First-principles data

Within HSE06 on r²SCAN geometries, a Ga atom (bonded to 4 O; 3.50 Å from the defect) at interstitial H (charge -1; as H on metal; nearest metals Ga at 1.7 Å, Ga at 1.8 Å, Ga at 2.7 Å, Ga at 3.2 Å and Ga at 3.2 Å) in amorphous indium-gallium oxide (1:5 In:Ga) (remark: such values missed their lab check; a learned potential made the glass; usually not the lowest form at this charge) is found to have a quadrupole coupling C_Q of ⁷¹Ga of 18.4 MHz. Within r²SCAN, a Ga atom (bonded to 4 O; 3.67 Å from the defect) at an O vacancy with one H 3.5 Å away (charge -1; as H on metal; the missing O was bonded to 1 Ga and 3 Zn; the metals nearest to the vacant site are Zn at 1.5 Å, Ga at 1.7 Å, Zn at 2.0 Å, In at 3.3 Å and Ga at 3.5 Å) in In-Ga-Zn oxide (amorphous, 3:2:1 metal atomic ratio) (remark: such values missed their lab check; a learned potential made the glass; metals trap two of the electrons, and in HSE06 such forms are almost never as stable as charge +1) is found to have a quadrupole coupling C_Q of ⁷¹Ga of 17.3 MHz and a field-gradient asymmetry η of 0.51. Within HSE06 on r²SCAN geometries, a Ga atom (bonded to 4 O; 3.29 Å from the defect) at interstitial H (charge +1; as a hydroxyl; nearest metals Zn at 2.3 Å, Zn at 2.4 Å, Ga at 2.6 Å, Zn at 2.7 Å and Zn at 3.1 Å) in amorphous gallium-zinc oxide (1:2 Ga:Zn) (remark: such values missed their lab check; a learned potential made the glass; includes a lasting rearrangement of the glass) is found to have a quadrupole coupling C_Q of ⁷¹Ga of 25.8 MHz. A Ga atom (bonded to 5 O; to 4 O without the defect; 3.95 Å from the defect) at an O vacancy (charge +2; the missing O was bonded to 3 Ga; nearest metals Ga at 2.2 Å, Ga at 2.3 Å, Ga at 2.4 Å, Ga at 2.9 Å and Ga at 3.3 Å) in amorphous Ga-Zn oxide (Ga:Zn = 5:1) was studied in LAK on r²SCAN geometries (remark: such values missed their lab check; a learned potential made the glass), where its quadrupole coupling C_Q of ⁷¹Ga equals -15.2 MHz. Within HSE06 on r²SCAN geometries, a Ga atom (bonded to 4 O and 1 H; to 4 O without the defect; 2.16 Å from the defect) at interstitial H (charge -1; as H on metal; nearest metals Ga at 1.8 Å, In at 1.9 Å, Ga at 2.2 Å, Ga at 3.2 Å and Ga at 3.3 Å) in In-Ga-Zn oxide (amorphous, 1:4:1 metal atomic ratio) (remark: such values missed their lab check; a learned potential made the glass; usually not the lowest form at this charge; includes a lasting rearrangement of the glass) is found to have a quadrupole coupling C_Q of ⁷¹Ga of -11.4 MHz. Within LAK on r²SCAN geometries, a Ga atom (bonded to 5 O; 3.80 Å from the defect) at an O vacancy with one H 4.0 Å away (charge +1; as H on metal; the missing O was bonded to 1 In and 2 Zn; the metals nearest to the vacant site are Zn at 1.8 Å, In at 2.2 Å, Zn at 2.3 Å, In at 2.8 Å and Ga at 3.1 Å) in amorphous InGaZnO4 (cooled at 270 K/ps) (remark: such values missed their lab check; a learned potential made the glass; includes a lasting rearrangement of the glass) is found to have a quadrupole coupling C_Q of ⁷¹Ga of 13.7 MHz. A Ga atom (bonded to 6 O at 1.94 to 2.08 Å) in amorphous indium-gallium oxide (1:2 In:Ga) (defect-free, quenched sample 3) was studied in r²SCAN with semicore states (remark: such values missed their lab check; a learned potential made the glass), where its quadrupole coupling C_Q of ⁷¹Ga equals 10.0 MHz. A Ga atom (bonded to 4 O; 2.51 Å from the defect) at interstitial H (charge -1; as H on metal; nearest metals Ga at 1.5 Å, Ga at 2.5 Å, Ga at 2.8 Å, Ga at 3.0 Å and Ga at 3.1 Å) in amorphous gallium-zinc oxide (2:1 Ga:Zn) was studied in r²SCAN (remark: such values missed their lab check; a learned potential made the glass; usually not the lowest form at this charge), where its quadrupole coupling C_Q of ⁷¹Ga equals -7.4 MHz and its field-gradient asymmetry η equals 0.89. Within r²SCAN with semicore states, a Ga atom (bonded to 4 O at 1.78 to 1.89 Å) in amorphous Ga$_{2}$O$_{3}$ (a-Ga$_{2}$O$_{3}$) (defect-free, quenched sample 5) (remark: such values missed their lab check; a learned potential made the glass) is found to have a quadrupole coupling C_Q of ⁷¹Ga of -24.1 MHz. A Ga atom (bonded to 4 O at 1.82 to 1.87 Å) (the 3rd highest in coupling of 3 such) in amorphous In-Ga-Zn oxide (In:Ga:Zn = 4:1:1) (defect-free, quenched sample 5) was studied in r²SCAN with semicore states (remark: such values missed their lab check; a learned potential made the glass), where its quadrupole coupling C_Q of ⁷¹Ga equals -15.9 MHz. Within HSE06 on r²SCAN geometries, a Ga atom (bonded to 4 O; 3.52 Å from the defect) at an O vacancy with one H 3.6 Å away (charge -1; as H on metal; the missing O was bonded to 1 Ga and 3 Zn; the metals nearest to the vacant site are Zn at 1.2 Å, Ga at 1.6 Å, Zn at 2.4 Å, Ga at 3.0 Å and Ga at 3.5 Å) in In-Ga-Zn oxide (amorphous, 1:3:2 metal atomic ratio) (remark: such values missed their lab check; a learned potential made the glass; metals trap two of the electrons, and in HSE06 such forms are almost never as stable as charge +1) is found to have a quadrupole coupling C_Q of ⁷¹Ga of 21.2 MHz. A Ga atom (bonded to 4 O; 3.70 Å from the defect) at an O vacancy holding two H (charge 0; as two H on metals; the missing O was bonded to 2 In and 2 Zn; nearest metals Zn at 1.8 Å, In at 2.2 Å, In at 2.4 Å, Zn at 2.6 Å and Ga at 3.3 Å) in In-Ga-Zn oxide (amorphous, 1:1:2 metal atomic ratio) was studied in LAK on r²SCAN geometries (remark: such values missed their lab check; a learned potential made the glass), where its quadrupole coupling C_Q of ⁷¹Ga equals -22.6 MHz. A Ga atom (with a share of the trapped electrons; neighbours O at 1.85, 1.90 and 1.93 Å; nearest metal Ga at 2.48 Å; 1.8 Å from the defect) at an O vacancy (charge 0; the missing O was bonded to 1 In and 2 Ga; nearest metals Ga at 1.5 Å, Ga at 1.8 Å, In at 2.9 Å, In at 2.9 Å and Zn at 3.2 Å) in amorphous In-Ga-Zn oxide (In:Ga:Zn = 1:2:1) was studied in HSE06 on r²SCAN geometries (remark: such values missed their lab check; a learned potential made the glass), where its quadrupole coupling C_Q of ⁷¹Ga equals -17.0 MHz and its field-gradient asymmetry η equals 0.76. A Ga atom (bonded to 4 O at 1.80 to 1.90 Å) in amorphous gallium-zinc oxide (1:1 Ga:Zn) (defect-free, quenched sample 8) was studied in r²SCAN with semicore states (remark: such values missed their lab check; a learned potential made the glass), where its quadrupole coupling C_Q of ⁷¹Ga equals 22.6 MHz. A Ga atom (neighbours O at 1.82, 1.86, 1.86 and 1.90 Å; nearest metal Ga at 2.90 Å; 3.57 Å from the defect) at interstitial H (charge +1; as a hydroxyl; nearest metals In at 2.5 Å, Ga at 2.6 Å, In at 2.6 Å, Ga at 2.8 Å and In at 2.8 Å) in amorphous indium-gallium oxide (2:1 In:Ga) was studied in r²SCAN (remark: such values missed their lab check; a learned potential made the glass), where its quadrupole coupling C_Q of ⁷¹Ga equals 16.7 MHz and its field-gradient asymmetry η equals 0.85. A Ga atom (neighbours O at 1.83, 1.85, 1.88 and 2.00 Å; nearest metal Zn at 3.10 Å; 2.0 Å from the defect) at an O vacancy (charge +2; the missing O was bonded to 1 Ga and 3 Zn; nearest metals Ga at 2.0 Å, Zn at 2.1 Å, Zn at 2.7 Å, Zn at 2.8 Å and Ga at 3.4 Å) in In-Ga-Zn oxide (amorphous, 1:3:6 metal atomic ratio) was studied in r²SCAN (remark: such values missed their lab check; a learned potential made the glass), where its quadrupole coupling C_Q of ⁷¹Ga equals 20.5 MHz and its field-gradient asymmetry η equals 0.40. Within r²SCAN with semicore states, a Ga atom (bonded to 4 O at 1.82 to 1.85 Å) in In-Ga-Zn oxide (amorphous, 2:3:1 metal atomic ratio) (defect-free, quenched sample 4) (remark: such values missed their lab check; a learned potential made the glass) is found to have a quadrupole coupling C_Q of ⁷¹Ga of -6.2 MHz. Within LAK on r²SCAN geometries, a Ga atom (bonded to 4 O; 3.32 Å from the defect) at interstitial H (charge -1; as H on metal; nearest metals Zn at 1.7 Å, In at 1.9 Å, In at 2.7 Å, In at 3.3 Å and Ga at 3.3 Å) in In-Ga-Zn oxide (amorphous, 5:1:3 metal atomic ratio) (remark: such values missed their lab check; a learned potential made the glass; usually not the lowest form at this charge) is found to have a quadrupole coupling C_Q of ⁷¹Ga of -13.8 MHz. A Ga atom (bonded to 4 O; 3.58 Å from the defect) at interstitial H (charge +1; as a hydroxyl; nearest metals Ga at 2.4 Å, Ga at 2.6 Å, Ga at 2.8 Å, In at 3.1 Å and Zn at 3.1 Å) in In-Ga-Zn oxide (amorphous, 2:1:1 metal atomic ratio) was studied in HSE06 on r²SCAN geometries (remark: such values missed their lab check; a learned potential made the glass; the sign means little, as η is near 1), where its quadrupole coupling C_Q of ⁷¹Ga equals -18.5 MHz. Within LAK on r²SCAN geometries, a Ga atom (bonded to 5 O at 1.86 to 2.01 Å) in amorphous indium-gallium oxide (3:1 In:Ga) (defect-free, quenched sample 5) (remark: such values missed their lab check; a learned potential made the glass) is found to have a quadrupole coupling C_Q of ⁷¹Ga of 8.0 MHz.